Computed values

Within WC, ordered Mg0.5Zn0.5O (R3m) (under biaxial strain of +1.5% in the (0001) plane, other dimensions fixed) is found to have a lowest ω_opt(Γ) (< 0 if imaginary) of 119.7 cm^-1.